Simulation summary

Q: What does r2SCAN give for the (221) facet of WAl in No. 227?
A: The work function Φ is 4.65 eV.

Q: What does r2SCAN give for the (131) facet of MgSc5N6 in No. 12?
A: The work function Φ is 4.55 eV.

Task: estimate the r2SCAN result for the (010) facet of barium monosilicide in No. 63.
Answer: work function Φ 1.52 eV

Task: estimate the r2SCAN result for the (331) facet of Ni2NbAl in No. 225 (spin-paired calculation).
Answer: work function Φ 4.47 eV

Task: estimate the r2SCAN result for the (201) surface of Y2AlGe3 in Pnma.
Answer: work function Φ 4.14 eV

Task: estimate the PBEsol result for the (110) facet of half-Heusler MgCuBi.
Answer: work function Φ 4.02 eV

Q: What does r2SCAN give for the (110) facet of ZrCoGa2 in No. 107?
A: The work function Φ is 4.54 eV.

Q: What does PBEsol give for the (151) facet of Sc5Te2 in No. 63?
A: The work function Φ is 3.43 eV.

Task: estimate the r2SCAN result for the (130) facet of CaPdSn2 in No. 63.
Answer: work function Φ 3.71 eV

Task: estimate the r2SCAN result for the (001) facet of Nd4SmN4 in No. 12.
Answer: work function Φ 2.55 eV

Q: What does r²SCAN+rVV10 give for the (001) surface of ScTiSb in P4/nmm?
A: The work function Φ is 2.85 eV.

Q: What does r2SCAN give for the (211) facet of Li4Pd3Ga in No. 229?
A: The work function Φ is 3.46 eV.